Computed values

ordered Hf0.5Ti0.5B2 (P6/mmm), neutral Ti vacancy defect, 24-site supercell / DFT-PBEsol / density of states within about 0.4 eV of the Fermi energy 0.172 states/eV per atom
TiTaSi4 (titanium tantalum silicide) (Amm2), neutral Ti vacancy defect, 30-site supercell / DFT-PBE / density of states within about 0.4 eV of the Fermi energy 0.325 states/eV per atom
SbTe2I (Pmma) / vdW-DF-C09 (remark: doubtful) / density of states within about 0.4 eV of the Fermi energy 0.325 states/eV per atom
NbS2 (niobium disulfide), sheet / DFT (r2SCAN) / density of states within about 0.4 eV of the Fermi energy 0.681 states/eV per atom